cadmium zinc sulfide (CdZnS2) (space group P3m1) by PBEsol -> reciprocal of the direction-averaged inverse hole effective mass 0.423 m_e
Nb-Mo compound NbMo (space group R-3m) by PET-OMat-S (machine-learned potential) -> volume 17.5 Å^3/atom